Calculated properties

PtY4SeS2 [#10] was studied in r2SCAN, where its real part of the dielectric function at 633 nm equals 1.7 and its ε″(633 nm) equals 6.4.